First-principles data

1. bixbyite indium oxide (Ia-3, cubic), Cu replacing In, In sublattice position coordinated by 6 O atoms, mean separation 2.18 Å, total spin magnetization 2 μB (charge state 0), 1 μB (charge state -1), metastable state of the -1 defect: HSE06 (remark: the host also self-traps holes; such energies were too low in their lab check) vertical photoluminescence energy for hole capture at charge -1 0.82 eV
2. a-Ta2O5 with a surface OH coverage of 4.7 per nm², reaction O-H* + HfI4 → O-HfI3* + HI, cell footprint 1.27 nm², gas pressure set to 10 Pa: transition-state theory on optB88-vdW//r2SCAN+rVV10 (remark: r2SCAN+rVV10 missed its lab check on sticking probabilities; includes a surface proton's move; one patch of a glass that a learned potential made; the slab has a lower form) log10 of the site-normalized net reaction rate in s⁻¹ at 150 °C, with competing channels neglected 2.2, log10 of the site-normalized net reaction rate in s⁻¹ at 250 °C, with competing channels neglected 3.7, log10 of the site-normalized net reaction rate in s⁻¹ at 350 °C, with competing channels neglected 3.9, log10 of the site-normalized net reaction rate in s⁻¹ at 450 °C, with competing channels neglected 3.9
3. NaCl-type AlN with Yb substituting 16.7% of the cations, stress-free, Al40Yb8N48 SQS supercell, one configuration: r2SCAN+rVV10 mean atomic charge of Al from Bader analysis 2.52 e, mean atomic charge of Yb from Bader analysis 1.92 e, mean atomic charge of N from Bader analysis -2.42 e
4. amorphous-phase InGaZnO4, Zn atom (neighbours O at 1.94, 1.96 and 2.07 Å; H at 1.62 Å; nearest metal Ga at 2.85 Å; 1.62 Å from the defect) at interstitial H (charge -1; as H on metal; nearest metals Zn at 1.6 Å, Ga at 1.8 Å, Ga at 2.7 Å, In at 3.1 Å and Ga at 3.3 Å): LAK on r2SCAN geometries (remark: such values missed their lab check; a learned potential made the glass; usually not the lowest form at this charge) ⁶⁷Zn quadrupole coupling C_Q (eQV_zz/h) 21.1 MHz, EFG asymmetry parameter η 0.15